{"compound": "In2Sc3N5", "space_group": "Immm, No. 71", "system": "(010)-oriented surface, film thickness 9.1 Å", "method": "GGA-PBEsol", "mean nearest-neighbour distance [Å]": 2.220, "geometric slab thickness excluding atomic radii [Å]": 6.917, "minimum distance between any two atoms [Å]": 2.152}
{"compound": "D022 vanadium trialuminide", "system": "(100)-oriented surface, film thickness 3.8 Å", "method": "vdW-DF", "average DOS within approximately ±0.2 eV of the Fermi level [states/eV per atom]": 0.765, "near-E_F spin polarization [%]": -0.84, "maximum local spin moment [μB]": 1.573}